First-principles data

HSE06+SOC gives InP/In0.8125Al0.1875As0.125P0.875 on InP(001) an electron barrier from the first layer into the second of 0.194 eV, a hole barrier from the first layer into the second of -0.005 eV, a calculated first layer's gap of 1.384 eV and a calculated second layer's gap of 1.573 eV.
r2SCAN+rVV10 predicts that tetragonal Zr3GeO8(001)/monoclinic HfZrO4(001) [ferroelectric hafnia (100)] has a work of separation of 3.41 J/m², a shortest distance across of 2.14 Å and an interface dipole of -0.14 eV.
r2SCAN+rVV10 predicts that tetragonal CuAl2(110)/monoclinic SrBi2O4(100) (remark: this method failed a lab check: work of separation) has a work of separation of 0.69 J/m².
r2SCAN with hybrid band edges predicts that a-Ga0.8Ba0.2O1.4/4H-SiC (remark: a learned potential made the glass; this method failed a lab check: barrier for electrons) has an electron barrier of -0.625 eV.